DFT results

| compound | space group | theory | remark | result |
|---|---|---|---|---|
| hexagonal ZrSiC₂ | P6₃mc | vdW-DF2 | - | directionally averaged hole effective mass (harmonic mean) 0.906 m₀; VRH shear modulus G 47.42 GPa; Young's modulus (Voigt–Reuss–Hill average) 127.4 GPa; elastic modulus C11 228.2 GPa; elastic modulus C12 79.85 GPa |
| monoclinic Cu₂InGaO₄ | C2/m | r2SCAN-L | doubtful | directionally averaged hole effective mass (harmonic mean) 3.082 m₀ |
| Y2GeO5 | Cmc21 | PBEsol | doubtful | directionally averaged hole effective mass (harmonic mean) 1.673 m₀ |
| cubic RbNaS | F-43m | PBEsol | doubtful | directionally averaged hole effective mass (harmonic mean) 2.449 m₀ |
| tetragonal RbNaMgSe₂ | I-4m2 | r²SCAN | - | directionally averaged hole effective mass (harmonic mean) 1.224 m₀ |
| HgMn3STe3 | C2 | r²SCAN | - | directionally averaged hole effective mass (harmonic mean) 0.655 m₀; VRH shear modulus G 13.27 GPa; Young's modulus (Voigt–Reuss–Hill average) 36.01 GPa; largest atomic spin magnetic moment 4.424 μ_B; Poisson's ratio (Voigt–Reuss–Hill average) 0.357; polycrystalline P-wave velocity 3.311 km s⁻¹ |
| tetragonal sodium tetraiodoindate (NaInI₄) | I-4 | LMBJ | doubtful | directionally averaged hole effective mass (harmonic mean) 2.012 m₀ |
| tetragonal In₂SrF₄ | I4/mmm | vdW-DF-cx | - | directionally averaged hole effective mass (harmonic mean) 1.188 m₀; VRH shear modulus G 18.34 GPa; Young's modulus (Voigt–Reuss–Hill average) 45.43 GPa; elastic modulus C11 58.64 GPa; elastic modulus C12 30.45 GPa |